Simulation summary

## unsupported (001) nanosheet comprising 6 cationic layers of orthorhombic Pca21-ZrO2, c is the polar axis, 2 O per 27 Å² exchanged for F on each surface (2 F per O), faces assigned from the as-cleaved polarization
r2SCAN+rVV10 results
remark: not checked against measurements; the film left that phase as it relaxed, and what it became depends on the search
⟨M–F⟩ bond length of 2-coordinated F at the negative polar (P⁻) termination: 2.12 Å
average net Bader charge of F with 2 cation neighbors at the P− surface: -0.75 e
⟨M–O⟩ bond length of 3-coordinated O at the negative polar (P⁻) termination: 2.08 Å
average net Bader charge of O with 3 cation neighbors at the P− surface: -1.29 e